formula, system, method, remark, result
Ru substituting for W at the coincidence interface of tetragonal WSi2(110) with N-terminated TiN(111), "most compressed W site substituted (one solute per 0.71 nm²), 4:9 commensurate cells, misorientation 0.2°, TiN strains 1.2% and 0.4%", DFT (r2SCAN), "not checked against measurements; an idealized interface, with no sites tried inside the TiN", segregation energy from substitutional solution in the WSi2 bulk (negative when the solute is bound) -0.69 eV
B_Si at the (103)[010] symmetric tilt grain boundary in C11b WSi2, one impurity atom per 1.00 nm², DFT-PBEsol, not checked against measurements, energy change on moving the solute from a substitutional site in bulk WSi2 to the most stable segregation site -0.21 eV